DFT results

Calculations on LaRuSi3 in I4mm (after r2SCAN structural relaxation) with HSE06 + Boltzmann transport with a constant mean free path (remark: the same calculation in r2SCAN missed its lab check) yield a low-field Hall coefficient R_0 for H ∥ a at T = 295 K of 1.02 ×10⁻¹⁰ m³/C, a R_H (ordinary, B → 0, B ∥ c, T = 295 K, negative if electron-like) of 1.84 ×10⁻¹⁰ m³/C and an orientation-averaged normal Hall coefficient at 295 K (low field, negative for n-type conduction) of 1.30 ×10⁻¹⁰ m³/C. Calculations on ScPtSi in Pnma (r2SCAN structure, axes b < a < c) with r2SCAN + Boltzmann transport with a constant relaxation time (remark: this method missed its lab check on Hall coefficients for a constant mean free path; so anisotropic that a polycrystal's value can lie far from the mean) yield a low-field Hall coefficient R_0 for H ∥ a at T = 295 K of 5.68 ×10⁻¹⁰ m³/C, a 295 K ordinary Hall coeff. (low field, B along b, − for electrons, + for holes) of 1.22 ×10⁻¹⁰ m³/C, a R_H (ordinary, B → 0, B ∥ c, T = 295 K, negative if electron-like) of 2.72 ×10⁻¹⁰ m³/C and an orientation-averaged normal Hall coefficient at 295 K (low field, negative for n-type conduction) of 3.21 ×10⁻¹⁰ m³/C. Calculations on InTaS2 in P6_3/mmc (after r2SCAN structural relaxation) with r2SCAN with spin–orbit coupling + Boltzmann transport with a constant relaxation time (remark: the same calculation in r2SCAN missed its lab check on Hall coefficients for a constant mean free path; without dispersion, so weakly bound layers or chains may lie too far apart; so anisotropic that a polycrystal's value can lie far from the mean) yield a low-field Hall coefficient R_0 for H ∥ a at T = 295 K of 1.16 ×10⁻¹⁰ m³/C, a R_H (ordinary, B → 0, B ∥ c, T = 295 K, negative if electron-like) of -2.55 ×10⁻¹⁰ m³/C and an orientation-averaged normal Hall coefficient at 295 K (low field, negative for n-type conduction) of -0.075 ×10⁻¹⁰ m³/C. With RPBE + Boltzmann transport with electron-phonon scattering, we obtain for B11 TiAu (remark: the same calculation in r2SCAN missed its lab check on Hall coefficients for a constant mean free path; so anisotropic that a polycrystal's value can lie far from the mean) a low-field Hall coefficient R_0 for H ∥ a at T = 295 K of 0.885 ×10⁻¹⁰ m³/C, a R_H (ordinary, B → 0, B ∥ c, T = 295 K, negative if electron-like) of 1.12 ×10⁻¹⁰ m³/C, an orientation-averaged normal Hall coefficient at 295 K (low field, negative for n-type conduction) of 0.962 ×10⁻¹⁰ m³/C and a Hall mobility μ_H limited by electron-phonon scattering (T = 295 K, from orientationally averaged quantities) of 5.6 cm2/V·s. With LAK + Boltzmann transport with a constant relaxation time, we obtain for HfPtAl in P-62m (after r2SCAN structural relaxation) (remark: the same calculation in r2SCAN missed its lab check on Hall coefficients for a constant mean free path; so anisotropic that a polycrystal's value can lie far from the mean) a low-field Hall coefficient R_0 for H ∥ a at T = 295 K of 6.36 ×10⁻¹⁰ m³/C, a R_H (ordinary, B → 0, B ∥ c, T = 295 K, negative if electron-like) of 11.7 ×10⁻¹⁰ m³/C and an orientation-averaged normal Hall coefficient at 295 K (low field, negative for n-type conduction) of 8.14 ×10⁻¹⁰ m³/C. With PBEsol + Boltzmann transport with a constant relaxation time, we obtain for SrNiGe2 in Cmcm (r2SCAN structure, axes c < a < b) (remark: the same calculation in r2SCAN missed its lab check on Hall coefficients for a constant mean free path; a component's sign depends on the scattering that is assumed; so anisotropic that a polycrystal's value can lie far from the mean) a low-field Hall coefficient R_0 for H ∥ a at T = 295 K of 4.08 ×10⁻¹⁰ m³/C, a 295 K ordinary Hall coeff. (low field, B along b, − for electrons, + for holes) of 0.585 ×10⁻¹⁰ m³/C, a R_H (ordinary, B → 0, B ∥ c, T = 295 K, negative if electron-like) of 0.459 ×10⁻¹⁰ m³/C and an orientation-averaged normal Hall coefficient at 295 K (low field, negative for n-type conduction) of 1.71 ×10⁻¹⁰ m³/C. Calculations on 1T-CoTe2 with RPBE + Boltzmann transport with electron-phonon scattering (remark: the same calculation in r2SCAN missed its lab check on Hall coefficients for a constant mean free path; without dispersion, so weakly bound layers or chains may lie too far apart; so anisotropic that a polycrystal's value can lie far from the mean) yield a low-field Hall coefficient R_0 for H ∥ a at T = 295 K of 1.50 ×10⁻¹⁰ m³/C, a R_H (ordinary, B → 0, B ∥ c, T = 295 K, negative if electron-like) of 0.456 ×10⁻¹⁰ m³/C, an orientation-averaged normal Hall coefficient at 295 K (low field, negative for n-type conduction) of 1.15 ×10⁻¹⁰ m³/C and a Hall mobility μ_H limited by electron-phonon scattering (T = 295 K, from orientationally averaged quantities) of 3.0 cm2/V·s. With HSE06 + Boltzmann transport with a constant relaxation time, we obtain for Au2Bi in Fd-3m (r2SCAN structure) (remark: the same calculation in r2SCAN missed its lab check on Hall coefficients for a constant mean free path) an ordinary low-field Hall coefficient R_H at 295 K (negative for electrons) of 0.094 ×10⁻¹⁰ m³/C. With HSE06 + Boltzmann transport with a constant relaxation time, we obtain for Ba3Ge5 in Cmcm (r2SCAN structure, axes b < a < c) (remark: the same calculation in r2SCAN missed its lab check on Hall coefficients for a constant mean free path; a component's sign depends on the scattering that is assumed) a low-field Hall coefficient R_0 for H ∥ a at T = 295 K of 10.1 ×10⁻¹⁰ m³/C, a 295 K ordinary Hall coeff. (low field, B along b, − for electrons, + for holes) of 8.60 ×10⁻¹⁰ m³/C, a R_H (ordinary, B → 0, B ∥ c, T = 295 K, negative if electron-like) of 0.263 ×10⁻¹⁰ m³/C and an orientation-averaged normal Hall coefficient at 295 K (low field, negative for n-type conduction) of 6.31 ×10⁻¹⁰ m³/C. With r2SCAN + Boltzmann transport with a constant mean free path, we obtain for MgAl2Si2 in P-3m1 (after r2SCAN structural relaxation) (remark: this method missed its lab check; the bands' parts of the mean Hall coefficient nearly cancel, so unequal scattering could change even its sign) a low-field Hall coefficient R_0 for H ∥ a at T = 295 K of -7.83 ×10⁻¹⁰ m³/C, a R_H (ordinary, B → 0, B ∥ c, T = 295 K, negative if electron-like) of -25.3 ×10⁻¹⁰ m³/C and an orientation-averaged normal Hall coefficient at 295 K (low field, negative for n-type conduction) of -13.7 ×10⁻¹⁰ m³/C. With HSE06 + Boltzmann transport with a constant mean free path, we obtain for La2B3Cl in P-6m2 (after r2SCAN structural relaxation) (remark: the same calculation in r2SCAN missed its lab check; the mean Hall coefficient's sign depends on the scattering that is assumed) a low-field Hall coefficient R_0 for H ∥ a at T = 295 K of 1.65 ×10⁻¹⁰ m³/C, a R_H (ordinary, B → 0, B ∥ c, T = 295 K, negative if electron-like) of 10.8 ×10⁻¹⁰ m³/C and an orientation-averaged normal Hall coefficient at 295 K (low field, negative for n-type conduction) of 4.70 ×10⁻¹⁰ m³/C. With LAK + Boltzmann transport with a constant relaxation time, we obtain for Hf4NiP in P4/mcc (after r2SCAN structural relaxation) (remark: the same calculation in r2SCAN missed its lab check on Hall coefficients for a constant mean free path; a component's sign depends on the scattering that is assumed) a low-field Hall coefficient R_0 for H ∥ a at T = 295 K of 1.38 ×10⁻¹⁰ m³/C, a R_H (ordinary, B → 0, B ∥ c, T = 295 K, negative if electron-like) of -5.85 ×10⁻¹⁰ m³/C and an orientation-averaged normal Hall coefficient at 295 K (low field, negative for n-type conduction) of -1.03 ×10⁻¹⁰ m³/C. With r2SCAN + Boltzmann transport with a constant mean free path, we obtain for Lu2ReC2 in Pnma (r2SCAN structure, axes b < a < c) (remark: this method missed its lab check) a low-field Hall coefficient R_0 for H ∥ a at T = 295 K of -1.95 ×10⁻¹⁰ m³/C, a 295 K ordinary Hall coeff. (low field, B along b, − for electrons, + for holes) of 13.3 ×10⁻¹⁰ m³/C, a R_H (ordinary, B → 0, B ∥ c, T = 295 K, negative if electron-like) of -0.364 ×10⁻¹⁰ m³/C and an orientation-averaged normal Hall coefficient at 295 K (low field, negative for n-type conduction) of 3.66 ×10⁻¹⁰ m³/C. Calculations on Lu4B3C4 in P-1 (relaxed using the r2SCAN functional, a the shortest axis and c the longest) with PBEsol + Boltzmann transport with a constant mean free path (remark: the same calculation in r2SCAN missed its lab check; the mean Hall coefficient's sign depends on the scattering that is assumed; so anisotropic that a polycrystal's value can lie far from the mean) yield an orientation-averaged normal Hall coefficient at 295 K (low field, negative for n-type conduction) of 1.63 ×10⁻¹⁰ m³/C. With PBEsol + Boltzmann transport with a constant mean free path, we obtain for LuZn2 in Imma (relaxed using the r2SCAN functional, a the shortest axis and c the longest) (remark: the same calculation in r2SCAN missed its lab check) a low-field Hall coefficient R_0 for H ∥ a at T = 295 K of -2.37 ×10⁻¹⁰ m³/C, a 295 K ordinary Hall coeff. (low field, B along b, − for electrons, + for holes) of 2.86 ×10⁻¹⁰ m³/C, a R_H (ordinary, B → 0, B ∥ c, T = 295 K, negative if electron-like) of 1.44 ×10⁻¹⁰ m³/C and an orientation-averaged normal Hall coefficient at 295 K (low field, negative for n-type conduction) of 0.643 ×10⁻¹⁰ m³/C. With HSE06 + Boltzmann transport with a constant mean free path, we obtain for TaSn2 in Fddd (relaxed using the r2SCAN functional, a the shortest axis and c the longest) (remark: the same calculation in r2SCAN missed its lab check) a low-field Hall coefficient R_0 for H ∥ a at T = 295 K of -4.32 ×10⁻¹⁰ m³/C, a 295 K ordinary Hall coeff. (low field, B along b, − for electrons, + for holes) of 0.088 ×10⁻¹⁰ m³/C, a R_H (ordinary, B → 0, B ∥ c, T = 295 K, negative if electron-like) of 2.40 ×10⁻¹⁰ m³/C and an orientation-averaged normal Hall coefficient at 295 K (low field, negative for n-type conduction) of -0.610 ×10⁻¹⁰ m³/C. With HSE06 + Boltzmann transport with a constant mean free path, we obtain for W2N in I4_1/amd (after r2SCAN structural relaxation) (remark: the same calculation in r2SCAN missed its lab check; the lattice has imaginary phonons at 295 K in one or more functionals) a low-field Hall coefficient R_0 for H ∥ a at T = 295 K of -2.25 ×10⁻¹⁰ m³/C, a R_H (ordinary, B → 0, B ∥ c, T = 295 K, negative if electron-like) of -1.34 ×10⁻¹⁰ m³/C and an orientation-averaged normal Hall coefficient at 295 K (low field, negative for n-type conduction) of -1.95 ×10⁻¹⁰ m³/C. Calculations on tetragonal BaNi2P4 (after r2SCAN structural relaxation) with LAK + Boltzmann transport with a constant relaxation time (remark: the same calculation in r2SCAN missed its lab check on Hall coefficients for a constant mean free path) yield a low-field Hall coefficient R_0 for H ∥ a at T = 295 K of 3.45 ×10⁻¹⁰ m³/C, a R_H (ordinary, B → 0, B ∥ c, T = 295 K, negative if electron-like) of 2.62 ×10⁻¹⁰ m³/C and an orientation-averaged normal Hall coefficient at 295 K (low field, negative for n-type conduction) of 3.17 ×10⁻¹⁰ m³/C. Calculations on Sr3Al2Ge2 in Immm (relaxed using the r2SCAN functional, a the shortest axis and c the longest) with HSE06 + Boltzmann transport with a constant mean free path (remark: the same calculation in r2SCAN missed its lab check; so anisotropic that a polycrystal's value can lie far from the mean) yield a low-field Hall coefficient R_0 for H ∥ a at T = 295 K of -1.29 ×10⁻¹⁰ m³/C, a 295 K ordinary Hall coeff. (low field, B along b, − for electrons, + for holes) of 0.964 ×10⁻¹⁰ m³/C, a R_H (ordinary, B → 0, B ∥ c, T = 295 K, negative if electron-like) of 3.65 ×10⁻¹⁰ m³/C and an orientation-averaged normal Hall coefficient at 295 K (low field, negative for n-type conduction) of 1.11 ×10⁻¹⁰ m³/C. Calculations on Ba2Bi in I4/mmm (after r2SCAN structural relaxation) with PBEsol + Boltzmann transport with a constant mean free path (remark: the same calculation in r2SCAN missed its lab check; without dispersion, so weakly bound layers or chains may lie too far apart; the mean Hall coefficient's sign depends on the scattering that is assumed; so anisotropic that a polycrystal's value can lie far from the mean) yield a low-field Hall coefficient R_0 for H ∥ a at T = 295 K of -10.8 ×10⁻¹⁰ m³/C, a R_H (ordinary, B → 0, B ∥ c, T = 295 K, negative if electron-like) of 0.501 ×10⁻¹⁰ m³/C and an orientation-averaged normal Hall coefficient at 295 K (low field, negative for n-type conduction) of -7.03 ×10⁻¹⁰ m³/C. With HSE06 + Boltzmann transport with a constant mean free path, we obtain for Hf5CuPb3 in P6_3/mcm (after r2SCAN structural relaxation) (remark: the same calculation in r2SCAN missed its lab check; a component's sign depends on the scattering that is assumed; may not be converged; so anisotropic that a polycrystal's value can lie far from the mean) a low-field Hall coefficient R_0 for H ∥ a at T = 295 K of -0.550 ×10⁻¹⁰ m³/C, a R_H (ordinary, B → 0, B ∥ c, T = 295 K, negative if electron-like) of 0.419 ×10⁻¹⁰ m³/C and an orientation-averaged normal Hall coefficient at 295 K (low field, negative for n-type conduction) of -0.227 ×10⁻¹⁰ m³/C. Calculations on L12 ScGa3 (after r2SCAN structural relaxation) with LAK + Boltzmann transport with a constant relaxation time (remark: the same calculation in r2SCAN missed its lab check on Hall coefficients for a constant mean free path) yield an ordinary low-field Hall coefficient R_H at 295 K (negative for electrons) of -3.13 ×10⁻¹⁰ m³/C. Calculations on Pd3As in I-4 (after r2SCAN structural relaxation) with HSE06 + Boltzmann transport with a constant relaxation time (remark: the same calculation in r2SCAN missed its lab check on Hall coefficients for a constant mean free path; the mean Hall coefficient's sign depends on the scattering that is assumed; so anisotropic that a polycrystal's value can lie far from the mean) yield a low-field Hall coefficient R_0 for H ∥ a at T = 295 K of -0.103 ×10⁻¹⁰ m³/C, a R_H (ordinary, B → 0, B ∥ c, T = 295 K, negative if electron-like) of 0.673 ×10⁻¹⁰ m³/C and an orientation-averaged normal Hall coefficient at 295 K (low field, negative for n-type conduction) of 0.156 ×10⁻¹⁰ m³/C. With LAK + Boltzmann transport with a constant relaxation time, we obtain for La3V2N6 in I4/mmm (r2SCAN structure) (remark: the same calculation in r2SCAN missed its lab check on Hall coefficients for a constant mean free path; so anisotropic that a polycrystal's value can lie far from the mean) a low-field Hall coefficient R_0 for H ∥ a at T = 295 K of -4.93 ×10⁻¹⁰ m³/C, a R_H (ordinary, B → 0, B ∥ c, T = 295 K, negative if electron-like) of -9.16 ×10⁻¹⁰ m³/C and an orientation-averaged normal Hall coefficient at 295 K (low field, negative for n-type conduction) of -6.34 ×10⁻¹⁰ m³/C. Calculations on Pd5SnSi in P4/mmm (after r2SCAN structural relaxation) with r2SCAN + Boltzmann transport with a constant relaxation time (remark: this method missed its lab check on Hall coefficients for a constant mean free path) yield a low-field Hall coefficient R_0 for H ∥ a at T = 295 K of 7.61 ×10⁻¹⁰ m³/C, a R_H (ordinary, B → 0, B ∥ c, T = 295 K, negative if electron-like) of 2.74 ×10⁻¹⁰ m³/C and an orientation-averaged normal Hall coefficient at 295 K (low field, negative for n-type conduction) of 5.99 ×10⁻¹⁰ m³/C. Calculations on CsRu2As2 in I4/mmm (after r2SCAN structural relaxation) with r2SCAN + Boltzmann transport with a constant mean free path (remark: this method missed its lab check; so anisotropic that a polycrystal's value can lie far from the mean) yield a low-field Hall coefficient R_0 for H ∥ a at T = 295 K of 3.96 ×10⁻¹⁰ m³/C, a R_H (ordinary, B → 0, B ∥ c, T = 295 K, negative if electron-like) of 4.93 ×10⁻¹⁰ m³/C and an orientation-averaged normal Hall coefficient at 295 K (low field, negative for n-type conduction) of 4.29 ×10⁻¹⁰ m³/C. Calculations on Ta5Ga3 in I4/mcm (r2SCAN structure) with PBEsol + Boltzmann transport with a constant relaxation time (remark: the same calculation in r2SCAN missed its lab check on Hall coefficients for a constant mean free path; so anisotropic that a polycrystal's value can lie far from the mean) yield a low-field Hall coefficient R_0 for H ∥ a at T = 295 K of 6.28 ×10⁻¹⁰ m³/C, a R_H (ordinary, B → 0, B ∥ c, T = 295 K, negative if electron-like) of 3.28 ×10⁻¹⁰ m³/C and an orientation-averaged normal Hall coefficient at 295 K (low field, negative for n-type conduction) of 5.28 ×10⁻¹⁰ m³/C. Calculations on Lu4Ru7Ge6 in Im-3m (after r2SCAN structural relaxation) with LAK + Boltzmann transport with a constant mean free path (remark: the same calculation in r2SCAN missed its lab check; the mean Hall coefficient's sign depends on the scattering that is assumed) yield an ordinary low-field Hall coefficient R_H at 295 K (negative for electrons) of 1.97 ×10⁻¹⁰ m³/C. With HSE06 + Boltzmann transport with a constant mean free path, we obtain for NaCl-type SnP (after r2SCAN structural relaxation) (remark: the same calculation in r2SCAN missed its lab check) an ordinary low-field Hall coefficient R_H at 295 K (negative for electrons) of -2.37 ×10⁻¹⁰ m³/C. With r2SCAN with spin–orbit coupling + Boltzmann transport with a constant relaxation time, we obtain for α-MoSi2 (after r2SCAN structural relaxation) (remark: the same calculation in r2SCAN missed its lab check on Hall coefficients for a constant mean free path) a low-field Hall coefficient R_0 for H ∥ a at T = 295 K of -7.94 ×10⁻¹⁰ m³/C, a R_H (ordinary, B → 0, B ∥ c, T = 295 K, negative if electron-like) of 55.0 ×10⁻¹⁰ m³/C and an orientation-averaged normal Hall coefficient at 295 K (low field, negative for n-type conduction) of 13.1 ×10⁻¹⁰ m³/C. Calculations on Hf2Be17 in R-3m (after r2SCAN structural relaxation) with HSE06 + Boltzmann transport with a constant relaxation time (remark: the same calculation in r2SCAN missed its lab check on Hall coefficients for a constant mean free path) yield a low-field Hall coefficient R_0 for H ∥ a at T = 295 K of 3.52 ×10⁻¹⁰ m³/C, a R_H (ordinary, B → 0, B ∥ c, T = 295 K, negative if electron-like) of 2.28 ×10⁻¹⁰ m³/C and an orientation-averaged normal Hall coefficient at 295 K (low field, negative for n-type conduction) of 3.11 ×10⁻¹⁰ m³/C. Calculations on Pd5GaP in P4/mmm (after r2SCAN structural relaxation) with HSE06 + Boltzmann transport with a constant mean free path (remark: the same calculation in r2SCAN missed its lab check; the lattice has imaginary phonons at 295 K in one or more functionals; the mean Hall coefficient's sign depends on the scattering that is assumed) yield a low-field Hall coefficient R_0 for H ∥ a at T = 295 K of -2.71 ×10⁻¹⁰ m³/C, a R_H (ordinary, B → 0, B ∥ c, T = 295 K, negative if electron-like) of -2.54 ×10⁻¹⁰ m³/C and an orientation-averaged normal Hall coefficient at 295 K (low field, negative for n-type conduction) of -2.65 ×10⁻¹⁰ m³/C.